Calculated properties

crystal  case  functional  remark  result
a 5-atom Ir cluster on bare RuAl(110)  unreacted with the surface  r²SCAN+rVV10  this method missed its lab check; a larger cell may hold a lower, longer shape; the slab's magnetism may be an artefact  energy of the heaped or upright form less the flat-lying form 1.16 eV
hydrogenated a-Si containing 10 atomic percent hydrogen (represented by H12Si108)  reaction Si-Si + H2O → Si-OH + H-Si of one molecule with one Si-Si bond, at one 2.45 Å bond picked for a low transition state, with the attacked Si bonded to 1 H and 3 Si, and the leaving Si to 4 Si at angles of 109°, 119° and 122° to the bond  transition-state theory on r²SCAN+rVV10  not checked against measurements; a learned potential made the glass; may be several orders of magnitude too high; no tunnelling or back reaction  log10 of the rate constant in s⁻¹ (once the molecule is beside the bond, 25 °C) -7.4